First-principles data

[DD-r²SCAN] fluorite CaF2, point defect Na_Ca, net spin 2 μB at charge +1 and 1 μB at charge 0 (remark: such values missed their lab check): relaxation energy (charge +1, from the geometry of charge 0) = 2.56 eV, relaxation energy (charge 0, from the geometry of charge +1) = 3.82 eV
[HISS] MgO, point defect Pb_Mg, net spin 0 μB at charge +2 and 1 μB at charge +1 (remark: such values missed their lab check): relaxation energy (charge +2, from the geometry of charge +1) = 1.55 eV, Huang Rhys factor (charge +2, from the geometry of charge +1) = 18, effective phonon energy (charge +2, along the +2/+1 configuration coordinate) = 83 meV, relaxation energy (charge +1, from the geometry of charge +2) = 1.66 eV, Huang Rhys factor (charge +1, from the geometry of charge +2) = 20, effective phonon energy (charge +1, along the +2/+1 configuration coordinate) = 82 meV
[HISS] AlN, (H_i–Ti_Al) defect complex, net spin 0 μB at charge +2 and 1 μB at charge +1, in a metastable form at charge +2 (remark: one charge is never the lowest (negative U); the pair isn't bound at some charges; such values missed their lab check): relaxation energy (charge +2, from the geometry of charge +1) = 1.00 eV, Huang Rhys factor (charge +2, from the geometry of charge +1) = 13, effective phonon energy (charge +2, along the +2/+1 configuration coordinate) = 69 meV, relaxation energy (charge +1, from the geometry of charge +2) = 1.02 eV, Huang Rhys factor (charge +1, from the geometry of charge +2) = 15, effective phonon energy (charge +1, along the +2/+1 configuration coordinate) = 64 meV
[DD-r²SCAN] 4H-SiC in P6_3mc, (H_i–P_C) defect complex, on the hexagonal site of C, net spin 0 μB at charge +2 and 1 μB at charge +1, in a metastable form at charge +2 (remark: one charge is never the lowest (negative U); the pair isn't bound at some charges; from an extrapolated curve; such values missed their lab check): relaxation energy (charge +1, from the geometry of charge +2) = 1.82 eV
[DD-r²SCAN] sapphire (Al2O3), point defect Mo_Al, net spin 2 μB at charge -1 and 1 μB at charge -2 (remark: such values missed their lab check): relaxation energy (charge -1, from the geometry of charge -2) = 1.27 eV, Huang Rhys factor (charge -1, from the geometry of charge -2) = 19, effective phonon energy (charge -1, along the -1/-2 configuration coordinate) = 57 meV, relaxation energy (charge -2, from the geometry of charge -1) = 1.18 eV, Huang Rhys factor (charge -2, from the geometry of charge -1) = 18, effective phonon energy (charge -2, along the -1/-2 configuration coordinate) = 55 meV
[DD-r²SCAN] zincblende Si0.5Ge0.5, (O_i–H_i) defect complex, an ordered alloy, net spin 1 μB at charge 0 and 0 μB at charge -1 (remark: one charge is never the lowest (negative U); from an extrapolated curve; such values missed their lab check): relaxation energy (charge 0, from the geometry of charge -1) = 0.35 eV, Huang Rhys factor (charge 0, from the geometry of charge -1) = 22
[r2SCAN meta-GGA] quartz (SiO2) in P3_221, (H_i–C_Si) defect complex, net spin 0 μB at charge +1 and 1 μB at charge 0, in a metastable form at charge 0 (remark: one charge is never the lowest (negative U); such values missed their lab check): relaxation energy (charge +1, from the geometry of charge 0) = 2.67 eV, relaxation energy (charge 0, from the geometry of charge +1) = 1.94 eV
[DD-r²SCAN] baddeleyite-type HfO2, (Lu_Hf–Lu_Hf) defect complex, net spin 1 μB at charge -1 and 0 μB at charge -2, in a metastable form at charge -2 (remark: one charge is never the lowest (negative U); the pair isn't bound at some charges; from an extrapolated curve; such values missed their lab check): relaxation energy (charge -1, from the geometry of charge -2) = 1.17 eV, Huang Rhys factor (charge -1, from the geometry of charge -2) = 38
[HSE06 hybrid DFT] m-ZrO2, point defect Sb_Zr, net spin 1 μB at charge 0 and 0 μB at charge -1 (remark: one charge is never the lowest (negative U); such values missed their lab check): relaxation energy (charge 0, from the geometry of charge -1) = 1.11 eV, Huang Rhys factor (charge 0, from the geometry of charge -1) = 23, effective phonon energy (charge 0, along the 0/-1 configuration coordinate) = 41 meV, relaxation energy (charge -1, from the geometry of charge 0) = 1.18 eV, Huang Rhys factor (charge -1, from the geometry of charge 0) = 26, effective phonon energy (charge -1, along the 0/-1 configuration coordinate) = 39 meV
[HSE06 hybrid DFT] InGaZnO4 in P2/m, Mg on Zn's site next to a vacancy of In, with its cations ordered, on the In site with 6 O neighbours at a mean 2.19 Å, net spin 1 μB at charge 0 and 2 μB at charge -1, in a metastable form at charge 0 (remark: the same atoms are lower as another defect; may be a broken-symmetry spin state; the pair isn't bound at some charges; depends on the cell's size; from an extrapolated curve; such values missed their lab check): relaxation energy (charge 0, from the geometry of charge -1) = 0.45 eV, Huang Rhys factor (charge 0, from the geometry of charge -1) = 13
[HISS] β-Ga2O3 in C2/m, interstitial O, net spin 1 μB at charge -1 and 0 μB at charge -2, in a metastable form at charge -2 (remark: one charge is never the lowest (negative U); such values missed their lab check): relaxation energy (charge -1, from the geometry of charge -2) = 2.26 eV, relaxation energy (charge -2, from the geometry of charge -1) = 2.51 eV
[DD-r²SCAN] rutile GeO2 in P4_2/mnm, point defect Ga_Ge, net spin 1 μB at charge 0 and 0 μB at charge -1 (remark: from an extrapolated curve; such values missed their lab check): relaxation energy (charge 0, from the geometry of charge -1) = 1.34 eV, Huang Rhys factor (charge 0, from the geometry of charge -1) = 30
[DD-r²SCAN] β-Si3N4 in P6_3/m, (P_Si–Ge_Si) defect complex, net spin 1 μB at charge 0 and 0 μB at charge -1, in a metastable form at charge 0 (remark: one charge is never the lowest (negative U); it has rearranged away from the named sites; such values missed their lab check): relaxation energy (charge 0, from the geometry of charge -1) = 1.99 eV, relaxation energy (charge -1, from the geometry of charge 0) = 3.25 eV
[HSE06 hybrid DFT] GaN, (v_N–Ge_Ga) defect complex, net spin 1 μB at charge +1 and 0 μB at charge 0 (remark: such values missed their lab check): relaxation energy (charge +1, from the geometry of charge 0) = 0.59 eV, Huang Rhys factor (charge +1, from the geometry of charge 0) = 17, effective phonon energy (charge +1, along the +1/0 configuration coordinate) = 29 meV, relaxation energy (charge 0, from the geometry of charge +1) = 0.59 eV, Huang Rhys factor (charge 0, from the geometry of charge +1) = 17, effective phonon energy (charge 0, along the +1/0 configuration coordinate) = 30 meV
[r2SCAN meta-GGA] cubic In2O3, point defect Se_O, net spin 0 μB at charge +6 and 1 μB at charge +5 (remark: it has rearranged away from the named sites; one charge is never the lowest (negative U); an unsure charge correction; from an extrapolated curve; such values missed their lab check): relaxation energy (charge +6, from the geometry of charge +5) = 1.93 eV, relaxation energy (charge +5, from the geometry of charge +6) = 1.80 eV
[DD-r²SCAN] rhombohedral LaAlO3, point defect Mn_Al, net spin 4 μB at charge 0 and 5 μB at charge -1 (remark: such values missed their lab check): relaxation energy (charge 0, from the geometry of charge -1) = 1.45 eV, Huang Rhys factor (charge 0, from the geometry of charge -1) = 33, effective phonon energy (charge 0, along the 0/-1 configuration coordinate) = 39 meV, relaxation energy (charge -1, from the geometry of charge 0) = 1.55 eV, Huang Rhys factor (charge -1, from the geometry of charge 0) = 36, effective phonon energy (charge -1, along the 0/-1 configuration coordinate) = 39 meV